DFT results

Calculations on palladium(111)/sodium chloride (001) with r2SCAN+rVV10 with HSE06 band edges yield a Schottky barrier Φ$_n$ of 3.23 eV.
Calculations on the zinc sulfide/ZnMgS (25% Zn) heterojunction, (001) orientation, at the in-plane lattice constant of Zn$_{0.6875}$Mg$_{0.3125}$S with HSE06+SOC yield a conduction band step from ZnS to Zn$_{0.25}$Mg$_{0.75}$S of 0.153 eV, a valence band step from Zn$_{0.25}$Mg$_{0.75}$S to ZnS of 0.732 eV, a computed bandgap of ZnS of 3.257 eV and a computed bandgap of Zn$_{0.25}$Mg$_{0.75}$S of 4.143 eV.
Calculations on TiTc(110) deposited on cobalt monosilicide (110) with r2SCAN+rVV10 yield a work of separation per unit area of 4.63 J/m2, a minimum interfacial distance of 2.26 angstrom and an interfacial contact potential of -0.47 eV.
Calculations on gallium(010)/niobium pentoxide (111) with r2SCAN+rVV10 yield an interlayer distance at the interface of 1.64 angstrom.
With r2SCAN+rVV10, we obtain for 6H SiC(0001)B on P63/mmc GaS(0001) a work of separation per unit area of 0.50 J/m2, a minimum interfacial distance of 2.37 angstrom and an interfacial dipole shift of 0.78 eV.
With r2SCAN with HSE06 band edges, we obtain for 3C-SiC(001) covered by scandium trialuminide (remark: this method failed its lab check) a Schottky barrier Φ$_n$ of 0.35 eV and a Schottky barrier Φ$_p$ of 1.87 eV.
With r2SCAN+rVV10, we obtain for Si$_3$Ge(112) [diamond structure (110)] deposited on CaPdF$_6$(01$\bar{1}$2) a work of separation per unit area of 3.56 J/m2, a minimum interfacial distance of 1.61 angstrom and an interfacial dipole shift of -1.73 eV.
With r2SCAN with HSE06 band edges, we obtain for a-Al$_2$O$_3$ with a crystalline HfZrC$_2$ metal gate, interfacial oxygen 2 nm⁻² (remark: a learned potential made the glass; doubtful) a Schottky barrier Φ$_p$ of 4.617 eV.
With r2SCAN, we obtain for Pt(001)/GaN(0001) interface with Sb on the N site (incorporated dose: 0.71x10^14 at/cm2) (remark: a nearly equal site gives another shift; carriers limit the shift; an idealized interface; this method failed its lab check on Si and Ge) a change in n-type Schottky barrier height (doped − undoped) of -0.43 eV.
With r2SCAN+rVV10, we obtain for Zr$_3$GeO$_8$(103) deposited on hexagonal cobalt(10$\bar{1}$1) (remark: this method missed its lab check) a bulk static ε$_{zz}$ of the film material (z along the film normal) of 19.2 and an electronic contribution to the film material's bulk dielectric constant along the normal of 4.68.
Calculations on rhodium monotelluride (10$\bar{1}$0) deposited on aluminum(110) with r2SCAN+rVV10 yield a work of separation per unit area of 1.61 J/m2, a minimum interfacial distance of 2.46 angstrom and an interfacial contact potential of 0.59 eV.
Calculations on indium(001) on top of HgCdTe$_2$(001) [zincblende (100)] with r2SCAN+rVV10 with HSE06 band edges (remark: this method failed a lab check: a barrier's change between two metals on one substrate) yield a Schottky barrier Φ$_n$ of -0.08 eV and a Schottky barrier Φ$_p$ of 0.51 eV.
Calculations on the strontium zirconate/lanthanum scandate heterojunction, (001) orientation, at the in-plane lattice constant of SrZrO$_3$ with a dielectric-dependent hybrid+SOC yield a valence band step from LaScO$_3$ to SrZrO$_3$ of -0.545 eV, a computed bandgap of SrZrO$_3$ of 5.925 eV and a computed bandgap of LaScO$_3$ of 6.090 eV.
Calculations on gallium arsenide (110) deposited on ceria(110) with r2SCAN+rVV10 yield a work of separation per unit area of 1.31 J/m2, a minimum interfacial distance of 1.89 angstrom and an interfacial dipole shift of 1.62 eV.
Calculations on iron(110) deposited on niobium iron antimonide (110) with r2SCAN+rVV10 (remark: this method failed a lab check: work of separation) yield a work of separation per unit area of 4.48 J/m2.
With r2SCAN+rVV10, we obtain for bismuth telluride (0001) deposited on beryllium telluride (110) a work of separation per unit area of 0.22 J/m2, a minimum interfacial distance of 3.78 angstrom and an interfacial dipole shift of 0.09 eV.